Computed values

AuNiS2 (P6_3/mmc, hexagonal) | RPA@r2SCAN | total-energy difference E − E_C2/c -15.75 meV atom⁻¹